Calculated properties

## rubidium germanium chloride [P2_1/m]
r2SCAN results
magnetization M: 0.0 μB per atom

## RuIr3B [P3m1]
r2SCAN results
magnetization M: 0.0 μB per atom

## SrPdPtH3 [I4mm]
PBEsol results
magnetization M: 0.0 μB per atom

## BaIn2Br4 [P2_1/m]
r2SCAN+rVV10 results
magnetization M: 0.0 μB per atom

## Li3TaS4 [P-43m]
r2SCAN+rVV10 results
magnetization M: 0.0 μB per atom

## CaBe2Zn2P3 [R-3m]
r2SCAN results
magnetization M: 0.0 μB per atom

## Pd3Tl2Se2 [R-3m]
r2SCAN+rVV10 results
magnetization M: 0.0 μB per atom

## mercuric bromide [Cmc2_1]
r2SCAN+D4 results
magnetization M: 0.0 μB per atom